Simulation summary

At the r2SCAN meta-GGA level, Li4Ho3YS8 (R-3m, rhombohedral) shows a mh (∥ ab) of 2.2 m_e and a hole eff. mass (c direction) of 0.45 m_e. At the r2SCAN meta-GGA level, CaYMn4Ge4 (P4/mmm) shows a magnetization M of 0.00 μ_B/atom. According to HSE06 hybrid DFT, bromosodalite (Na4Al3Si3O12Br) has a calculated smallest valence-to-conduction band separation at the same k-point of 6.08 eV, a calculated fundamental gap including spin–orbit effects of 5.94 eV and a calculated lowest direct bandgap including spin-orbit interaction of 5.94 eV. According to r2SCAN meta-GGA, Na3MoO4Cl (P4/nmm, tetragonal) has a bulk modulus B0 of 40 GPa.